Compound; Symmetry; System; Theory; Remark; Result
MnP-type molybdenum monoarsenide; Pnma; -; r²SCAN; doubtful: two programs disagree under PBEsol; extinction coefficient at 589 nm 2.447
bismuth antimonate; Cmmm; -; r²SCAN; doubtful: two programs disagree under PBEsol; "extinction coefficient at 589 nm 0.003; refractive index at 193 nm 2.303; extinction coefficient at 193 nm 1.030"
SbInO₃; Cm; -; DSH; -; extinction coefficient at 589 nm 0.000
carbon dioxide; P4₂/mnm; -; DSH; -; "extinction coefficient at 589 nm 0.000; extinction coefficient at 193 nm 0.000"
CsBrI₆; R3̄m; -; r²SCAN; doubtful; extinction coefficient at 589 nm 0.594
ordered In₀.₈Al₀.₂P₀.₈Sb₀.₂; Imm2; pressure: 2 GPa; HSEsol; doubtful; extinction coefficient at 589 nm 0.243
Sr2SeI2; P-3m1; on the lattice of Sr2TeI2; DD-r2SCANH; -; extinction coefficient at 589 nm 0.000
Ag₃CuS₂; I4₁/a; -1.6% (001) biaxial strain; HSE; doubtful; extinction coefficient at 589 nm 0.162
chalcopyrite silver selenogallate; -; -; HSE; doubtful: two programs disagree under PBEsol; extinction coefficient at 589 nm 0.217
CuHg₂AlTe₄; Pmn2₁; -; GGA-PBEsol; doubtful: two programs disagree under PBEsol; extinction coefficient at 589 nm 1.421
Ca₂OsBiO₆; R3̄; -; r²SCAN; doubtful: two programs disagree under PBEsol; extinction coefficient at 589 nm 0.595
ordered AgCNTe₀.₇₅S₀.₂₅; Pm; +3% (001) biaxial strain; Hartree-Fock; doubtful; extinction coefficient at 589 nm 0.000
Hg8S3O2SeTe2; Pmm2; -; GGA-PBEsol; doubtful; extinction coefficient at 589 nm 1.156
iron monoarsenide; I4₁md; -; r²SCAN; doubtful: two programs disagree under PBEsol; extinction coefficient at 589 nm 3.099
Cd4ZnS5; I-4m2; -2.4% biaxial strain in the (001) plane; r²SCAN; doubtful; extinction coefficient at 589 nm 0.227
ScPbIO₆; P312; -; r²SCAN; doubtful: two programs disagree under PBEsol; extinction coefficient at 589 nm 0.000